Calculated properties

Crystal & Symmetry & System & Theory & Remark & 600 K Seebeck coefficient when doped to 1e+18 carriers per cubic centimeter [μV K⁻¹] & 600 K Seebeck coefficient when doped to 1e+19 carriers per cubic centimeter [μV K⁻¹] & 600 K Seebeck coefficient when doped to 1e+20 carriers per cubic centimeter [μV K⁻¹] & 600 K Seebeck coefficient when doped to 1e+21 carriers per cubic centimeter [μV K⁻¹] \\
\hline
Lu3BiO3 & C2/m & holes & HSE06 + spin-orbit coupling & - & 438 & 385 & 201 & 48 \\
AuN2Te & P-1 & electrons & r2SCAN + spin-orbit coupling & The undoped crystal's own electrons and holes change the coefficient by 10 μV/K or more up to 10¹⁸ per cm³ at 600 K and up to 10¹⁹ at 900 K, and the second set's often at heavier doping and lower temperature too. Those values hang on the gap, and on giving electrons and holes the same relaxation time. r2SCAN usually makes a gap too narrow. HSE06 gives these bands a gap of 1.13 eV & -690 & -502 & -305 & -118 \\